{"compound": "(In, Y)-codoped w-AlN with In on 4.17% and Y on 4.17% of cation sites", "system": "stress-free, one quasi-random Al44In2Y2N48 cell", "method": "GGA-PBEsol", "remark": "the same calculation in r2SCAN+rVV10 missed its lab check", "basal-plane high-frequency permittivity ε∞,11, 3 ∥ c": 4.81, "high-frequency relative permittivity ε∞ along c": 5.02}
{"compound": "Hf-doped wurtzite GaN with Hf on 12.5% of cation sites and charge-compensating vacancies on 4.17% of cation sites", "system": "stress-free, one quasi-random Ga40Hf6N48 cell", "method": "HSE06", "remark": "the same calculation in r2SCAN+rVV10 missed its lab check", "basal-plane high-frequency permittivity ε∞,11, 3 ∥ c": 5.25, "high-frequency relative permittivity ε∞ along c": 5.39}